| crystal | space group | system | theory | EA [eV] |
|---|---|---|---|---|
| Cu2ZnSiSe3S(001) surface | Cm, No. 8 | terminated by half a plane of Cu over SeS, from the bulk band edges | HSE | 3.5 |
| Ba3Sc(CO3)F7(010) surface | Cmcm, No. 63 | terminated by Sc over 4 F and 2 Ba, from the bulk band edges | r²SCAN | 0.4 |
| Zr2Pd2GaBi(101) surface | I-42d, No. 122 | terminated by ZrBi over Pd and ZrGa, from the bulk band edges | HSE | 3.6 |
| CaBi2F12 | P-1 | (010) surface, ending in 2 F over Bi, 4 F and Ca, from the bulk band edges | r²SCAN+rVV10 | 8.0 |
| Mg4NiO5(201) surface | C2/m, No. 12 | terminated by half a plane of Ni over O, from the bulk band edges | HSE | 0.4 |
| Zn3Te2Se(13-3) surface | Cc, No. 9 | terminated by Zn over Zn4Te4Se2, from the bulk band edges | HSE | 3.5 |
| ordered Mg0.5Hg0.5O(001) surface | C2/c, No. 15 | terminated by O over MgHg, from the bulk band edges | HSE | 3.1 |
| AgInS2 | Pna21 | (010) surface, ending in AgInS2 over AgInS2, from the bulk band edges | HSE | 4.8 |
| Ba3Ta6Si4O26(0001) surface | P-62m, No. 189 | terminated by 6 O over 3 Ta, from the bulk band edges | HSE | 4.5 |
| ordered Mg0.25Zn0.75S(110) surface | P-43m, No. 215 | terminated by MgZnS2 over Zn2S2, from the bulk band edges | HSE | 3.1 |
| La2HfSe5 | Pnma | (011) surface, ending in La over Se, from the bulk band edges | r²SCAN | 3.2 |
| RuP3(001) surface | P-1, No. 2 | terminated by P over Ru, from the bulk band edges | r²SCAN | 4.2 |